Computed values

Compound & Space group & Method & Heat of formation [eV per atom] \\
\hline
Cd$_3$Mg$_3$S$_4$Se$_2$ & P3m1 & MACE-MPA-0 (machine-learned potential) & -1.0 \\